According to r²SCAN+rVV10, KLuO2 (R-3m) has a crystal density of 6.77 g/cc, an E_hull (compound itself excluded from the hull) of -176 meV/atom and an E_coh per atom of 5.85 eV per atom.
According to r²SCAN+rVV10, the (100) surface plane of orthorhombic Bi2Sr2O7 (Imma) (against: TiO2) has a semilocal IP of 5.89 eV and a semi-local DFT electron affinity (EA) of 5.07 eV.